{"compound": "CuSbS2", "space_group": "R3m", "method": "mBJ", "conduction-band effective mass [m0]": 0.83}
{"compound": "C14H18Br2At2N2", "space_group": "P-1", "system": "+1.5% uniaxial strain along [100]", "method": "DFT-r2SCAN", "remark": "doubtful", "conduction-band effective mass [m0]": 4.15}